* Na2Nb2Se3S in P3m1, neutral H interstitial, 32-atom cell, from the pure elements: MACE-MPA-0 (machine-learned potential) defect formation energy -0.28 eV
* ordered AlP0.8Sb0.2 in I-4, neutral P self-interstitial, 40 atoms per supercell, pure elements as reference: PET-OMat-S+D3(BJ) (machine-learned potential) defect formation energy 2.53 eV
* Co4HfY in F-43m, neutral Co-site vacancy, 24 atoms per supercell, pure elements as reference: GGA-PBEsol defect formation energy 2.05 eV
* W2Mo5 in I4/mmm, neutral W vacancy, 35-atom cell, Mo-rich: r2SCAN+SOC (remark: doubtful: it includes the strain energy of another functional's geometry) defect formation energy 3.18 eV
* Al3PtRu2 in Cmmm, neutral N interstitial defect, 24 atoms per supercell, pure elements as reference: r²SCAN defect formation energy 1.69 eV
* MgS3Te3Zn5 in P3m1, neutral Zn-site vacancy (site 2 of 5), 36 atoms per supercell, pure elements as reference: PET-OMat-S (machine-learned potential) defect formation energy 1.89 eV
* CsKNa2Te2 in P4mm, neutral K self-interstitial, 24 atoms per supercell, pure elements as reference: r²SCAN defect formation energy 1.62 eV
* Cd2Hg3STe4 in Cm, neutral Cd-site vacancy (next to 3 S and 1 Te), 30 atoms per supercell, pure elements as reference: HSE (remark: doubtful) defect formation energy 3.23 eV